DFT (r2SCAN) predicts that RhCo (space group P-3m1) has a magnetic moment of 1.10 Bohr magnetons per atom.
PBE+U gives KVO3 (space group Pbcm) a magnetic moment of 0.00 Bohr magnetons per atom.
DFT (PBE) predicts that RuTiSr2O6 (space group I4/m) (-1.2% biaxial strain in the (100) plane) (remark: doubtful) has a magnetic moment of 0.20 Bohr magnetons per atom.
DFT (r2SCAN) predicts that NaCuCoO2 (space group Pnma) has a magnetic moment of 0.60 Bohr magnetons per atom.
AM05 predicts that PtCo2Mn3Ge6 (space group Cmmm) has a magnetic moment of 0.43 Bohr magnetons per atom.
DFT-LDA gives MnBr2 (space group C2/m) (+0.8% biaxial strain in the (001) plane) a magnetic moment of 0.00 Bohr magnetons per atom.
DFT (PBE) predicts that normal spinel Ga2MnO4 has a magnetic moment of 0.00 Bohr magnetons per atom.
rev-vdW-DF2 predicts that PtVS4 (space group P-3m1) (on the lattice of SnPtS4) has a magnetic moment of 0.18 Bohr magnetons per atom.
hybrid DFT (HSE06) gives Ba2TiFeO6 (space group P4/mmm) (on the lattice of Sr2TiFeO6) a magnetic moment of 0.40 Bohr magnetons per atom.
DFT (PBEsol) predicts that NiS (space group P63/mmc) (on the lattice of NiSe) has a magnetic moment of 0.00 Bohr magnetons per atom.
PBE+U predicts that La2CdMnO6 (space group R-3) has a magnetic moment of 0.30 Bohr magnetons per atom.
revPBE gives FeCo6Pt (space group P4/mmm) (+1.5% biaxial strain in the (110) plane) a magnetic moment of 1.61 Bohr magnetons per atom.